When the reaction Rh(acac)(cod)* → Rh(cyclo[CH2CH2CHCHCH2CHCHCH])(acac)* + H* on Rh(111) precovered with 5.1 H per nm² (1.57 nm² cell, acac: acetylacetonate, cod: 1,5-cyclooctadiene) is calculated with r²SCAN+rVV10//rev-vdW-DF2 (remark: the same calculation in rev-vdW-DF2 missed its lab check on clean surfaces' barriers; any barrier to entering the layer is left out; the slab's lower magnetic state isn't used), the transition-state energy relative to the gas-phase reactant is -2.44 eV. When the reaction Ru(C6H6)(chd)* → Ru(cyclo[CCHCHCHCHCH])(chd)* + H* on Ru(0001) precovered with 1.3 C6H6 per nm² (1.59 nm² cell, chd: 1,3-cyclohexadiene) is calculated with r²SCAN+rVV10//rev-vdW-DF2 (remark: the same calculation in rev-vdW-DF2 missed its lab check on clean surfaces' barriers; the barrier may be too high, as the path starts above the reactants' lowest state; any barrier to entering the layer is left out), the transition-state energy relative to the gas-phase reactant is -0.88 eV. We ran rev-vdW-DF2 on the reaction H2O* → OH* + H* on Mo(110) precovered with 6.2 Br per nm² (1.12 nm² cell) (remark: this method missed its lab check on clean surfaces' barriers; any barrier to entering the layer is left out) and found that its transition-state energy relative to the gas-phase reactant is -0.08 eV.